First-principles data

Task: estimate the HSE06 on r2SCAN geometries result for a Ga atom (bonded to 4 O; 3.51 Å from the defect) at an O vacancy holding one H (charge -1; as H on metal; the missing O was bonded to 2 Ga and 1 Zn; nearest metals Ga at 1.3 Å, Ga at 1.7 Å, Zn at 2.1 Å, Ga at 3.0 Å and Ga at 3.5 Å) in amorphous indium gallium zinc oxide with an atomic ratio of In:Ga:Zn = 1:4:1 (remark: such values missed their lab check; a learned potential made the glass; metals trap two of the electrons, and in HSE06 such forms are almost never as stable as charge +1).
Answer: ⁷¹Ga quadrupole coupling constant (C_Q) 18.2 MHz

Q: What does HSE06 on r2SCAN geometries give for a Ga atom (bonded to 4 O at 1.82 to 1.90 Å) (the 2nd highest in coupling of 3 such) in amorphous In-Ga-O with In:Ga = 1:5 (defect-free, quenched sample 8) (remark: such values missed their lab check; a learned potential made the glass)?
A: The ⁷¹Ga quadrupole coupling constant (C_Q) is 20.9 MHz.

Q: What does HSE06 on r2SCAN geometries give for a Ga atom (neighbours O at 1.80, 1.83 and 1.85 Å; H at 1.70 Å; nearest metal Ga at 3.03 Å; 1.7 Å from the defect) at an O vacancy holding one H (charge +1; as H on metal; the missing O was bonded to 1 In and 3 Ga; nearest metals Ga at 1.9 Å, Ga at 1.9 Å, Ga at 2.4 Å, In at 2.7 Å and Ga at 3.2 Å) in amorphous In-Ga oxide (In:Ga = 1:2) (remark: such values missed their lab check; a learned potential made the glass)?
A: The ⁷¹Ga quadrupole coupling constant (C_Q) is 18.0 MHz and the EFG asymmetry parameter η is 0.10.

Task: estimate the HSE06 on r2SCAN geometries result for a Ga atom (bonded to 4 O; 2.80 Å from the defect) at an O vacancy with one H 2.4 Å away (charge -1; as H on metal; the missing O was bonded to 2 Ga and 1 Zn; the metals nearest to the vacant site are Ga at 1.5 Å, Zn at 1.7 Å, Ga at 2.1 Å, Ga at 2.6 Å and Ga at 2.9 Å) in amorphous Ga-Zn-O with Ga:Zn = 5:1 (remark: such values missed their lab check; a learned potential made the glass; metals trap two of the electrons).
Answer: ⁷¹Ga quadrupole coupling constant (C_Q) -24.0 MHz